Q: What does r2SCAN+rVV10 give for amorphous Si55Al45 oxynitride with 31% N (remark: a learned potential made the glass; this method failed its lab check; its conductivities tend to be low)?
A: The thermal conductivity at 100 K from Allen-Feldman theory is 0.488 W/m-K, the thermal conductivity at 150 K from Allen-Feldman theory is 0.759 W/m-K, the thermal conductivity at 200 K from Allen-Feldman theory is 0.964 W/m-K, the thermal conductivity at 250 K from Allen-Feldman theory is 1.12 W/m-K, the thermal conductivity at 400 K from Allen-Feldman theory is 1.38 W/m-K and the thermal conductivity at 500 K from Allen-Feldman theory is 1.47 W/m-K.

Task: estimate the r2SCAN+D3 result for melt-quenched amorphous Se-Ge-Si (28 at.% Ge and 9 at.% Si, balance Se) (remark: a learned potential made the glass).
Answer: formation energy per atom (ΔE<sub>f</sub>) -0.243 eV atom⁻¹

Task: estimate the r2SCAN+rVV10 result for amorphous Sn52Ga31W17 oxide (remark: a learned potential made the glass).
Answer: mass per unit volume 6.36 g cm⁻³

Task: estimate the r²SCAN result for amorphous Fe74B15W11 (remark: a learned potential made the glass).
Answer: constant-volume specific heat (harmonic approximation, 500 K) 0.372 J g⁻¹ K⁻¹ and constant-volume specific heat (harmonic approximation, 600 K) 0.377 J g⁻¹ K⁻¹

Q: What does r2SCAN+rVV10 give for melt-quenched amorphous aluminum titanium scandium oxide (Al<sub>0.56</sub>Ti<sub>0.29</sub>Sc<sub>0.15</sub>O<sub>1.645</sub>) (remark: a learned potential made the glass)?
A: The mean Born effective charge of aluminum is 3.01 e, the mean Born effective charge of oxygen is -2.15 e, the mean Born effective charge of scandium is 3.74 e and the mean Born effective charge of titanium is 4.44 e.

Q: What does r2SCAN+rVV10 give for melt-quenched amorphous silicon aluminum oxide (Si<sub>0.8</sub>Al<sub>0.2</sub>O<sub>1.9</sub>) (remark: a learned potential made the glass)?
A: The constant-volume specific heat (harmonic approximation, 100 K) is 0.260 J g⁻¹ K⁻¹, the constant-volume specific heat (harmonic approximation, 150 K) is 0.414 J g⁻¹ K⁻¹, the constant-volume specific heat (harmonic approximation, 200 K) is 0.544 J g⁻¹ K⁻¹, the constant-volume specific heat (harmonic approximation, 250 K) is 0.653 J g⁻¹ K⁻¹, the constant-volume specific heat (harmonic approximation, 300 K) is 0.744 J g⁻¹ K⁻¹ and the constant-volume specific heat (harmonic approximation, 400 K) is 0.883 J g⁻¹ K⁻¹.

Task: estimate the r²SCAN result for amorphous In40Al39Sn21 oxide (remark: a learned potential made the glass).
Answer: static dielectric constant 13.104

Q: What does r2SCAN+rVV10 give for melt-quenched amorphous IGTO (In:Ga:Sn = 48:36:16) (remark: a learned potential made the glass)?
A: The constant-volume specific heat (harmonic approximation, 100 K) is 0.173 J g⁻¹ K⁻¹, the constant-volume specific heat (harmonic approximation, 150 K) is 0.254 J g⁻¹ K⁻¹, the constant-volume specific heat (harmonic approximation, 200 K) is 0.317 J g⁻¹ K⁻¹, the constant-volume specific heat (harmonic approximation, 250 K) is 0.363 J g⁻¹ K⁻¹, the constant-volume specific heat (harmonic approximation, 300 K) is 0.397 J g⁻¹ K⁻¹ and the constant-volume specific heat (harmonic approximation, 400 K) is 0.440 J g⁻¹ K⁻¹.

Q: What does r2SCAN with HSE06's shift give for melt-quenched amorphous silicon yttrium boron oxide (Si<sub>0.62</sub>Y<sub>0.26</sub>B<sub>0.12</sub>O<sub>1.81</sub>) (remark: a learned potential made the glass)?
A: The calculated optical band gap E<sub>g</sub> from the Tauc plot is 6.521 eV and the index of refraction at 633 nm is 1.614.

Task: estimate the HSE06 result for holes trapped by the film itself in melt-quenched amorphous La<sub>2</sub>Si<sub>2</sub>O<sub>7</sub> (average over sites) (remark: this method failed its lab check; a learned potential made the glass).
Answer: (2+/+) defect level above the top of the valence band 1.79 eV, (2+/+) defect level below the bottom of the conduction band 4.05 eV, (+/0) defect level above the top of the valence band 1.02 eV, (+/0) defect level below the bottom of the conduction band 4.81 eV, (2+/0) defect level above the top of the valence band 1.41 eV and (2+/0) defect level below the bottom of the conduction band 4.43 eV

Task: estimate the r2SCAN+rVV10 result for melt-quenched amorphous zirconium magnesium oxide (Zr<sub>0.6</sub>Mg<sub>0.4</sub>O<sub>1.6</sub>) (remark: a learned potential made the glass; this method failed its lab check; its conductivities tend to be low).
Answer: thermal conductivity at 100 K from Allen-Feldman theory 0.514 W/m-K, thermal conductivity at 150 K from Allen-Feldman theory 0.751 W/m-K, thermal conductivity at 200 K from Allen-Feldman theory 0.920 W/m-K, thermal conductivity at 250 K from Allen-Feldman theory 1.03 W/m-K, thermal conductivity at 400 K from Allen-Feldman theory 1.21 W/m-K and thermal conductivity at 500 K from Allen-Feldman theory 1.26 W/m-K

Q: What does a learned potential give for amorphous Ge35Sb7Te31.9S26.1?
A: The mass per unit volume is 4.581 g cm⁻³, the atomic density is 33.234 atoms/nm³ and the average coordination number Z is 2.852.

Q: What does r2SCAN+rVV10 give for melt-quenched amorphous aluminum tantalum titanium oxide (Al<sub>0.39</sub>Ta<sub>0.31</sub>Ti<sub>0.3</sub>O<sub>1.96</sub>) (remark: a learned potential made the glass)?
A: The mean Born effective charge of aluminum is 3.18 e, the mean Born effective charge of oxygen is -2.26 e, the mean Born effective charge of tantalum is 5.79 e and the mean Born effective charge of titanium is 4.63 e.

Q: What does r2SCAN+rVV10 give for melt-quenched amorphous gallium tin oxide (Ga<sub>0.74</sub>Sn<sub>0.26</sub>O<sub>1.63</sub>) (remark: a learned potential made the glass)?
A: The constant-volume specific heat (harmonic approximation, 100 K) is 0.182 J g⁻¹ K⁻¹, the constant-volume specific heat (harmonic approximation, 150 K) is 0.276 J g⁻¹ K⁻¹, the constant-volume specific heat (harmonic approximation, 200 K) is 0.350 J g⁻¹ K⁻¹, the constant-volume specific heat (harmonic approximation, 250 K) is 0.407 J g⁻¹ K⁻¹, the constant-volume specific heat (harmonic approximation, 300 K) is 0.449 J g⁻¹ K⁻¹ and the constant-volume specific heat (harmonic approximation, 400 K) is 0.503 J g⁻¹ K⁻¹.

Q: What does r2SCAN with HSE06's shift give for melt-quenched amorphous silicon phosphorus magnesium oxide (Si<sub>0.75</sub>P<sub>0.17</sub>Mg<sub>0.08</sub>O<sub>2.005</sub>) (remark: a learned potential made the glass)?
A: The calculated optical band gap E<sub>g</sub> from the Tauc plot is 7.186 eV and the index of refraction at 633 nm is 1.478.

Task: estimate the r2SCAN+rVV10 result for melt-quenched amorphous S-Ge-Se (36 at.% Ge and 14 at.% Se, balance S) (remark: a learned potential made the glass).
Answer: constant-volume specific heat (harmonic approximation, 500 K) 0.450 J g⁻¹ K⁻¹ and constant-volume specific heat (harmonic approximation, 600 K) 0.455 J g⁻¹ K⁻¹